| formula | space group | system | functional | remark | electron affinity χ [eV] | lab value |
|---|---|---|---|---|---|---|
| (010) ordered Cd0.2Hg0.8Se0.2Te0.8 surface | Imm2, #44 | 4.6 Å film | HSE06 hybrid DFT | - | 3.81 | - |
| (11-20) Zn2TlCsSb2 surface | P-3m1, #164 | 9.0 Å film | HISS | - | 2.78 | - |
| (11-20) BiMgO3 surface | R-3, #148 | 11.1 Å film | DFT (PBEsol) | - | 4.90 | - |
| Sr2Au2PAs | P-6m2 | (11-20) surface, 11.0 Å film | TASK | - | 2.90 | - |
| hashemite (CrBaO4) | - | (100)-oriented surface, 4.5 Å film | r2SCAN meta-GGA | - | 3.77 | - |
| KCNS | - | (010) slab, about 13 Å thick, with O for the outermost S | HSE06@PBE | - | 1.06 | - |
| (110) Rb2TeSe2 surface | Cmc2_1, #36 | 12.7 Å film | DFT (PBEsol) | - | 3.04 | - |
| (11-20) ordered In0.25Al0.75P0.5Sb0.5 surface | P3m1, #156 | 6.3 Å film | DFT-LDA | - | 4.66 | - |
| (100) Ca4GeS5 surface | I4, #79 | 17.7 Å film | HSE06 hybrid DFT | - | 1.73 | - |
| (100) ordered SrZr0.5Ti0.5O3 surface | I4/m, #87 | 5.6 Å film | DFT (PBEsol) | - | 1.85 | - |
| (110) K3Sb2 surface | C2/c, #15 | 6.4 Å film | HSE06 hybrid DFT | - | 1.33 | - |
| Na4UO5 | I4/m | (001) surface, 4.6 Å film | TASK | - | 1.32 | - |
| aragonite (CaCO3) | - | (001)-oriented surface, 4.0 Å film | HISS | - | 1.03 | - |
| (100) Na2CN2 surface | C2/m, #12 | 7.1 Å film | r²SCAN+D3(BJ) | - | 1.40 | - |
| (010) Ag2ThBa2Se5 surface | C2/m, #12 | 6.5 Å film | r2SCAN meta-GGA | - | 3.14 | - |
| (100) NiSeO3 surface | Pnma, #62 | 8.8 Å film | HISS | not the ground state | 3.83 | - |
| As2O3 | - | Si-on-As substitution (Si_As) (site 2 of 2) in a sheet, 1 in 8 | DFT (PBEsol) | doubtful | 3.26 | - |
| (110) LuYS3 surface | Cmcm, #63 | 3.6 Å film | r2SCAN meta-GGA | - | 4.35 | - |
| La2CoAlO6 | R-3 | (11-20) surface, 8.0 Å film | EV93 | - | 3.96 | - |
| (110) CrNaCs2F6 surface | Fm-3m, #225 | 12.2 Å film | r2SCAN meta-GGA | - | 2.23 | - |
| Sr2BiI | R-3m | (11-20) surface, 9.7 Å film | vdW-DF3-opt1 | - | 3.11 | - |
| In4NP3 | - | (11-20) slab, about 10 Å thick, with As for the outermost P | DFT (PBEsol) | - | 4.46 | - |
| (110) NiY2F8 surface | C2/m, #12 | 5.5 Å film | DFT-LDA | - | 4.89 | - |
| (010) CdMg2S2Se surface | Cmc2_1, #36 | 7.1 Å film | r2SCAN meta-GGA | - | 3.42 | - |
| (110) zinc-blende AlAs surface | F-43m, #216 | 8.0 Å film | SCAN | - | 4.16 | AlAs (F-43m): electron affinity 3.5 eV (300 K) |
| (11-20) ordered In1.5Al0.5O3 surface | P-6m2, #187 | 5.1 Å film | DFT-LDA | - | 5.20 | - |
| (110) ordered AgGe0.5Si0.5S2 surface | Pmn2_1, #31 | 10.3 Å film | DFT (PBEsol) | - | 3.71 | - |
| (010) BaCF surface | C2/m, #12 | 10.8 Å film | HSE06 hybrid DFT | - | 0.75 | - |
| (100) ordered Hg0.4Zn0.6S surface | Imm2, #44 | 5.9 Å film | r2SCAN meta-GGA | - | 4.12 | - |
| RbSbTe2 | R3m | (11-20) surface, 8.9 Å film | r2SCAN meta-GGA | - | 2.77 | - |
| (010) orthorhombic ZnGeN2 surface | Pna2_1, #33 | 12.8 Å film | HSE06 hybrid DFT | - | 3.91 | - |
| RbCuO2 | C2/c | (100) surface, 12.7 Å film | HSE06 hybrid DFT | - | 3.22 | - |